Computed values

a free-standing (110) film of 4 cation layers cut from α-PbO2-type (Pbcn) TiO2, indexed on a 4.5 × 5.5 × 4.9 Å cell, with 2 H2O taken up on each face per 35 Å² cell / r2SCAN on r2SCAN+rVV10 geometries (remark: the same calculation in r2SCAN+rVV10 missed its lab check) / surface energy (mean of both faces, relative to the crystal and free H2O at 0 K): -0.15 J/m² / average adsorption energy E_ads per H2O molecule, referenced to the clean slab (negative if favourable): -1.430 eV